Simulation summary

Task: estimate the r2SCAN result for Sn at the Σ3 STGB (boundary plane (111), tilt axis [1-10]) in bcc W (sitting substitutionally on W positions, solute excess counted as 2.87 solute atoms per nm²).
Answer: smallest distance between an tin atom and any tungsten atom 2.91 angstrom, net Bader charge of the Sn solute atom 0.03 e and expansion normal to the boundary relative to the clean boundary 0.09 angstrom